Co2 Ir1 Ni2 [C2/m] by GGA-PBEsol → formation enthalpy 0.0 eV per atom
Ag1 Po2 Y1 [R-3m] by HSE (remark: doubtful: it includes the strain energy of another functional's geometry) → formation enthalpy -0.8 eV per atom
SrHfSb [I4/mmm] by LDA (remark: doubtful: it includes the strain energy of another functional's geometry) → formation enthalpy -0.7 eV per atom
Hf3ZrN2Te2 [P3m1] by GGA-PBEsol → formation enthalpy -1.2 eV per atom
B6 Cr2 Sc1 [P6/mmm] by HSE → formation enthalpy -0.5 eV per atom
O3 Pb1 Zn1 [R32], R32 ordering, 57% unlike pairs by r²SCAN → formation enthalpy -1.2 eV per atom
AlGa3TeSeS2 [P1], P1 order with 0% unlike pairs by BEEF-vdW (remark: doubtful: it includes the strain energy of another functional's geometry) → formation enthalpy -0.6 eV per atom
Ag4 Au4 Cd1 [I4/mmm] by OFR2 (remark: doubtful: it includes the strain energy of another functional's geometry) → formation enthalpy -0.1 eV per atom
Ag2 Al3 Sr1 [P6/mmm] by RPA@r²SCAN → formation enthalpy -0.3 eV per atom
Co1 Ru1 Si2 Ti2 [R3m] by GGA-PBEsol → formation enthalpy -0.4 eV per atom
Fe7 Ni5 [Pmm2] by SevenNet-l3i5 (machine-learned potential) → formation enthalpy 0.0 eV per atom
Zr2Au2C [R-3m] by MACE-MPA-0 (machine-learned potential) → formation enthalpy -0.6 eV per atom
Co2 Cu1 Sc4 [R-3m] by MACE-MPA-0 (machine-learned potential) → formation enthalpy -0.2 eV per atom
C2 Li1 S2 [C2/m] by GGA-PBEsol → formation enthalpy -0.1 eV per atom
Au1 Si1 Y1 [P6$_{3}$/mmc] by OFR2 → formation enthalpy -0.9 eV per atom
Cs1 Fr1 Na1 Sb1 [P-3m1] by PET-MAD-S 1.6+D3(BJ) (machine-learned potential) → formation enthalpy -0.5 eV per atom
Zr2OF5 [I4/mmm] by BEEF-vdW → formation enthalpy -3.6 eV per atom
La4 P2 Sb1 Te1 [P2/m] by r²SCAN → formation enthalpy -1.8 eV per atom
MoPtSe2Te2 [P-3m1] by r²SCAN+rVV10 → formation enthalpy -0.3 eV per atom
Cr4 Fe3 Ni1 [P-4m2] by GGA-PBEsol (remark: doubtful) → formation enthalpy 0.1 eV per atom
C3 Ge2 Sn2 [R3m] by r²SCAN → formation enthalpy 0.8 eV per atom
C1 N3 Nb4 Ru4 [P-1] by HSE (remark: doubtful: it includes the strain energy of another functional's geometry) → formation enthalpy -0.6 eV per atom
Ag2 Au1 Ga6 Ni3 Pd3 [R3] by TM (remark: doubtful: it includes the strain energy of another functional's geometry) → formation enthalpy -0.3 eV per atom
Cu1 Ir3 Ni2 [P4mm] by BEEF-vdW → formation enthalpy 0.1 eV per atom
Hf1 N1 [P6$_{3}$/mmc], relaxed from the NiAs structure type by vdW-DF-cx (remark: doubtful: it includes the strain energy of another functional's geometry) → formation enthalpy -1.6 eV per atom; vs lab value: Hf1 N1 (Fm-3m): formation enthalpy = -369.2 kJ/mol (298.15 K)
Co1 Fe1 Mn2 O4 [I-4] by GGA-PBEsol (remark: not the ground state) → formation enthalpy -0.9 eV per atom
Ca2ScPt7P3 [I-4m2] by vdW-DF-cx (remark: doubtful: it includes the strain energy of another functional's geometry) → formation enthalpy -1.1 eV per atom
C1 Cr1 Hf1 N1 [P2$_{1}$/c] by r²SCAN+rVV10 (remark: doubtful: it includes the strain energy of another functional's geometry) → formation enthalpy -1.0 eV per atom
F5 Ni2 [C2/c] by GGA-PBEsol → formation enthalpy -1.6 eV per atom
ordered TiBr$_{2.5}$I$_{0.5}$ [Amm2] by r²SCAN+D3(BJ) → formation enthalpy -1.6 eV per atom
Ge1 Ni1 [P2$_{1}$3] by BEEF-vdW → formation enthalpy -0.1 eV per atom
Mo3 Nb1 Se7 Te1 [P3m1] by LDA (remark: doubtful: it includes the strain energy of another functional's geometry) → formation enthalpy -0.7 eV per atom